First-principles data

Compound; Case; Method; Remark; Isotropic ¹⁰⁵Pd hyperfine coupling a [MHz]; Axial ¹⁰⁵Pd hyperfine coupling b (A∥ = a + 2b) [MHz]
zinc-blende SiGe; substitutional palladium impurity at the silicon site (Pd(Si)), an ordered alloy, charge +1, spin 1/2, about C3v symmetry, nucleus: Pd with 4 Ge at 2.43 to 2.45 Å, part of the defect, 2.43 Å from the atom with the most spin; PBEsol on HSE06 geometries; "transition-metal guests' couplings missed their lab check; sensitive to the k-mesh; rough, as it's sensitive to the k-mesh; the orbital term is left out, and may be large"; -2.73; -17.0